DFT results

1. Al1 Ga3 N3 P1 (space group Pm), neutral point defect N<sub>i</sub>, 32-atom cell, from the pure elements: r2SCAN ΔE<sub>f</sub> 2.6 eV
2. Co5 Ga1 Ni2 (space group Amm2), neutral point defect Co<sub>Ni</sub> (site 1 of 2), 32-atom cell, from the pure elements: WC (remark: doubtful: it includes the strain energy of another functional's geometry) ΔE<sub>f</sub> 0.2 eV
3. Ba2MnZn2As2O2 (space group I4/mmm), neutral Zn vacancy, 36-atom cell, from the pure elements: HSE06 (remark: doubtful: it includes the strain energy of another functional's geometry) ΔE<sub>f</sub> 1.0 eV
4. As1 B1 Ga1 P1 (space group R3m), neutral point defect B<sub>As</sub>, under -1.2% of biaxial strain in the (0001) plane (on the ordered crystal's own axes), 28-atom cell, from the pure elements: SCAN+rVV10 ΔE<sub>f</sub> 2.9 eV
5. Co5 Fe1 Ni12 (space group Cmmm), neutral point defect V<sub>Co</sub> (site 3 of 3), 36-atom cell, from the pure elements: BEEF-vdW (remark: doubtful: it includes the strain energy of another functional's geometry) ΔE<sub>f</sub> 1.3 eV
6. MnSb4Se7 (space group C2/m), neutral Cu interstitial, 36-atom cell, from the pure elements: HSE06 (remark: not the ground state; doubtful: it includes the strain energy of another functional's geometry) ΔE<sub>f</sub> 0.6 eV
7. Ag1 Cd1 K1 S2 (space group P2/c), neutral point defect S<sub>i</sub>, 30-atom cell, from the pure elements: PET-OMat-S (machine-learned potential) ΔE<sub>f</sub> 0.6 eV
8. Ag1 La2 Si3 (space group P-6m2), neutral point defect O<sub>i</sub>, 24-atom cell, from the pure elements: PBEsol ΔE<sub>f</sub> -3.7 eV
9. Ag2 Cs3 P2 Rb1 (space group Pm), neutral point defect Rb<sub>Ag</sub>, 32-atom cell, from the pure elements: PET-OMat-S (machine-learned potential) ΔE<sub>f</sub> 1.6 eV
10. B2 Ge1 V5 (space group I4/mcm), neutral point defect v<sub>V</sub> (14-fold site), 32-atom cell, from the pure elements: SOGGA11 (remark: doubtful: it includes the strain energy of another functional's geometry) ΔE<sub>f</sub> 2.3 eV
11. C4 Nb1 Ta2 Ti1 (space group P4/mmm), neutral point defect Ta<sub>Nb</sub>, 32-atom cell, from the pure elements: TPSS (remark: doubtful: it includes the strain energy of another functional's geometry) ΔE<sub>f</sub> -0.3 eV
12. Cd1 O4 Pd3 (space group Pm-3n), neutral point defect V<sub>Cd</sub>, 32-atom cell, from the pure elements: r2SCAN ΔE<sub>f</sub> 1.7 eV
13. K3 O9 Ta2 Zr1 (space group P-3m1), neutral point defect V<sub>K</sub> (site 1 of 2), 45-atom cell, from the pure elements: HSE06 (remark: doubtful: it includes the strain energy of another functional's geometry) ΔE<sub>f</sub> 5.4 eV
14. Pt1 Rh3 Y4 (space group P4/mmm), neutral point defect V<sub>Rh</sub> (site 3 of 3), 32-atom cell, from the pure elements: r2SCAN ΔE<sub>f</sub> 1.5 eV
15. Hf4 N8 Zr3 (space group C2/m), neutral point defect V<sub>Zr</sub> (site 1 of 2), 30-atom cell, from the pure elements: r2SCAN ΔE<sub>f</sub> 4.0 eV
16. Li1 Na1 Rb2 Te2 (space group P-4m2), neutral point defect V<sub>Te</sub>, 24-atom cell, from the pure elements: LDA (remark: doubtful: it includes the strain energy of another functional's geometry) ΔE<sub>f</sub> 3.7 eV